First-principles data

At the r2SCAN+rVV10 level, a CuInP2S6-type monolayer of AgLaP2Se6 (uniform polarization reversal at fixed lattice) (remark: not checked against measurements) shows a ferroelectric reversal barrier of 110.17 meV per 10-atom cell.